First-principles data

trigonal CdZn(CO₃)₂ (P3̄) was studied in r2SCAN meta-GGA, where its formation energy equals -1.53 eV atom⁻¹.
Within r2SCAN meta-GGA, tetragonal SrAu₃Ge (P4mm) is found to have a formation energy of -0.53 eV atom⁻¹.
Within r2SCAN+rVV10, orthorhombic YAlC (Cmcm) is found to have a formation energy of -0.53 eV atom⁻¹.
Within r2SCAN+D4, trigonal Al₂Zr₃Te₈Cl₂ (P3̄m1) is found to have a formation energy of -1.07 eV atom⁻¹.
LiTaOF4 (I-4) was studied in r2SCAN meta-GGA, where its formation energy equals -3.38 eV atom⁻¹.
cubic CoRuBe₂ (Fm3̄m) was studied in r2SCAN meta-GGA, where its formation energy equals -0.18 eV atom⁻¹.
rhombohedral CoScO₃ (R3c) was studied in r2SCAN+rVV10, where its formation energy equals -2.56 eV atom⁻¹.
Within r2SCAN meta-GGA, cubic Zr₆BiSb (Pm3̄) is found to have a formation energy of -0.37 eV atom⁻¹.
Within vdW-DF-cx, monoclinic SrSeBr (P2₁/c) is found to have a formation energy of -1.81 eV atom⁻¹.
A15 Mo₃Be was studied in r2SCAN meta-GGA, where its formation energy equals 0.00 eV atom⁻¹.
tetragonal AgCdPS₄ (I4̄) was studied in r2SCAN+rVV10, where its formation energy equals -0.41 eV atom⁻¹.
Lu2CBr2 (R-3m) was studied in r2SCAN+rVV10, where its formation energy equals -1.55 eV atom⁻¹.
Within r2SCAN meta-GGA, monoclinic KLuZrSe₄ (P2/m) is found to have a formation energy of -1.82 eV atom⁻¹.
Within r2SCAN meta-GGA, tetragonal NaSmTiO₄ (P4/nmm) is found to have a formation energy of -3.24 eV atom⁻¹.
Within r2SCAN+rVV10, tetragonal GaTh₂N₂ (P4/nmm) is found to have a formation energy of -1.37 eV atom⁻¹.
alpha-CdP₂ was studied in HSE06+D3, where its formation energy equals -0.13 eV atom⁻¹.
hollandite TiO₂ (I4/m) was studied in r2SCAN+rVV10, where its formation energy equals -3.30 eV atom⁻¹. Experimentally, TiO2 (phase not stated) has a formation enthalpy of -944.7 kJ/mol (298 K).
Within r2SCAN meta-GGA, ZrZnInAl (P4/mmm) is found to have a formation energy of -0.40 eV atom⁻¹.
Within r2SCAN meta-GGA, hexagonal SrP (P6̄2m) is found to have a formation energy of -1.25 eV atom⁻¹.
Y3Ge5 (P-62m) was studied in r2SCAN meta-GGA, where its formation energy equals -0.76 eV atom⁻¹.
trigonal Li₈BaAu (P3̄m1) was studied in r2SCAN+rVV10, where its formation energy equals -0.08 eV atom⁻¹.
Within r2SCAN+rVV10, 1T-CoTe₂ is found to have a formation energy of -0.17 eV atom⁻¹. As measured, CoTe2 (Pnnm) has a formation enthalpy of -0.282 eV/atom (measured at 603-723 K, corrected to 298 K with estimated heat capacity change, emf cell).
Within r2SCAN meta-GGA, tetragonal LiSrHS (P4/nmm) is found to have a formation energy of -1.44 eV atom⁻¹.
Within DFT (PBEsol), trigonal K₂Li₅Sb₂ (P3̄m1) is found to have a formation energy of -0.51 eV atom⁻¹.